{"compound": "BaRuV2O8", "space_group": "P-3m1", "system": "(10-10) surface, 4.8 Å film", "method": "HSE06", "net magnetic moment μ [μ_B/atom]": 0.17}
{"compound": "Ba2Y2Bi2S(100) surface", "space_group": "I4/mmm, no. 139", "system": "7.7 Å thick film", "method": "HSE06", "theoretical energy gap [eV]": 0.00}
{"compound": "LiFeAl2O6", "space_group": "C2/m, no. 12", "system": "Ru replacing Fe (Ru_{Fe}), 1 of 5 replaced", "method": "HSE06", "remark": "not the ground state; doubtful: two programs disagree under PBEsol", "substitution energy [eV]": 0.28}
{"compound": "GeSi2", "space_group": "P63/mmc", "system": "Ga substituting for Si (next to 4 Si), 1 in 24", "method": "r2SCAN", "theoretical energy of the lowest unoccupied state relative to the highest occupied state [eV]": 0.000}